According to DFT (r2SCAN), Zn substituting for Au in L12 AuCu3 [Pm-3m] (1 in 8) has a near-Fermi-level density of states (DOS, window half-width ≈ 0.4 eV) of 0.293 states/eV per atom.
According to MACE-MPA-0 (machine-learned potential), FeNiGa6 [Pmn21] has a ΔEf of -0.2 eV atom⁻¹.
According to MS-PBEl, a (110)-oriented surface of TaNbCrRu [P4mm] (4.4 Å thick) has a magnetic moment of 0.5 μB/atom.
According to OFR2, a neutral hafnium-on-nickel antisite defect (Hf_{Ni}) in HfNi2As2 [P-3m1] (pure-element reservoirs, 30-atom supercell) (remark: doubtful: it includes the strain energy of another functional's geometry) has a formation energy E_f of -0.1 eV.
At the DFT (r2SCAN) level, a (001)-oriented surface of perovskite CaCrO3 (5.2 Å thick) (remark: not the ground state) shows a mean nearest-neighbour distance of 1.894 Å, a slab thickness between the outermost nuclei of 4.560 Å and a smallest interatomic separation of 1.701 Å.
According to DFT (r2SCAN), a (100)-oriented surface of CaTl2I4 [C2/m] (19.6 Å thick) (remark: doubtful: the cells may differ in a second way, such as a distortion that only some of them made, so their differences needn't come from the stated change) has an E_vac − E_CBM of 2.9 eV.
According to HISS, Sr3Ga2Sn3 [P21/m] has a theoretical ε(lowest unoccupied) − ε(highest occupied) of 0.000 eV.
According to hybrid DFT (HSE06), a (11-20)-oriented surface of SrYZn2Ga2 [P-3m1] (4.4 Å thick) (remark: doubtful) has a near-Fermi-level density of states (DOS, window half-width ≈ 0.2 eV) of 0.496 states/eV per atom.
According to hybrid DFT (HSE06), a neutral vacant yttrium site (Va_{Y}) in Ca3Y [P4/nmm] (Ca-rich case, periodic cell with 32 atoms) (remark: doubtful: it includes the strain energy of another functional's geometry) has a formation energy E_f of 2.0 eV.
At the DFT (r2SCAN) level, HfZr3N4 [P-6m2] shows an a-axis lattice constant of 3.176 Å and a c-axis lattice parameter of 10.94 Å.
According to DFT-PBEsol, a (110)-oriented surface of orthorhombic PtSi (6.1 Å thick) has a near-Fermi-level density of states (DOS, window half-width ≈ 0.2 eV) of 0.366 states/eV per atom.
At the DFT (r2SCAN) level, Ni2Si [P-62m] shows a ΔEf of -0.5 eV atom⁻¹. Experimentally, Ni2Si (orthorhombic, Pnma) has a formation enthalpy of -34.1 kcal/mol, or -0.493 eV/atom (298 K).
At the hybrid DFT (HSE06) level, a silver dopant on an iridium site (Ag_{Ir}) in Zr3IrRhAuZn3 [P3] (1 in every 6 substituted) (remark: doubtful: it includes the strain energy of another functional's geometry) shows a substitution energy of 1.9 eV.
According to optB88-vdW, a (101)-oriented surface of SrRuGa [P4/nmm] (7.5 Å thick) has a work function Φ of 3.8 eV.
According to DFT-PBEsol, BaIrGeO6 [P312] (remark: not the ground state; doubtful; without LO-TO splitting) has a top zone-centre optical mode of 694 cm⁻¹.
At the DFT-PBEsol level, TiRuTaVO8 [Imm2] (remark: doubtful: the cell and its end members may not have kept one structure) shows an energy relative to the composition-weighted average of Ti2TaVO8 and Ru2TaVO8 in their Imm2 forms of 26.81 meV/atom.